First-principles data

* α-gallium mononitride, v_Ga–Mn_Ga, charge -3, spin 2, about Cs symmetry, nucleus: Ga with 4 N at 1.85 to 1.99 Å, 3.11 Å from the atom with the most spin, mean of 2 alike: HSE06 (remark: may be spin-contaminated; the isotropic part lacks core polarization) isotropic hf interaction constant a of ⁶⁹Ga 11.1 MHz, dipolar hyperfine coupling T(⁶⁹Ga) (A∥ = A_iso + 2T) 0.79 MHz
* 3C-gallium monophosphide, H_i–v_Ga, charge 0, spin 1, about C3v symmetry, nucleus: Ga with 4 P at 2.34 to 2.37 Å, 2.34 Å from the atom with the most spin, mean of 3 alike: PBEsol on HSE06 geometries (remark: the isotropic part lacks core polarization) isotropic hf interaction constant a of ⁶⁹Ga -14.0 MHz, dipolar hyperfine coupling T(⁶⁹Ga) (A∥ = A_iso + 2T) -0.55 MHz
* monoclinic gallium sesquioxide, Li_i–Ca_Ga, charge +1, spin 1/2, on the Ga site with 6 O at a mean 2.00 Å, about C1 symmetry, nucleus: Ga with 4 O at 1.80 to 1.91 Å, 1.91 Å from the atom with the most spin: r2SCAN on HSE06 geometries (remark: the isotropic part lacks core polarization; in a test radical the isotropic part was over 25% off the all-electron value) isotropic hf interaction constant a of ⁶⁹Ga -72.6 MHz, dipolar hyperfine coupling T(⁶⁹Ga) (A∥ = A_iso + 2T) 1.52 MHz
* indium gallium zinc oxide in P2/m, Rh_Ga defect, Ga and Zn ordered in rows, charge 0, spin 1, about Cs symmetry, nucleus: Ga with 5 O at 1.87 to 2.19 Å, 3.35 Å from the atom with the most spin, mean of 2 alike: DD-PBE0 on HSE06 geometries (remark: the isotropic part lacks core polarization) isotropic hf interaction constant a of ⁶⁹Ga 20.8 MHz, dipolar hyperfine coupling T(⁶⁹Ga) (A∥ = A_iso + 2T) 1.62 MHz